Zn2SSe (P3m1), (0001)-plane biaxial strain: +2% | GW (G0W0@PBE) | theoretical band-gap energy 2.4 eV